DFT results

tetragonal BaNdCr2O6 in P4/mmm | PBE (remark: 4f levels left out) | theoretical band-gap energy: 0.00 eV
monoclinic Ba2BiAcO6 in C2/m | HSE06 | theoretical band-gap energy: 3.36 eV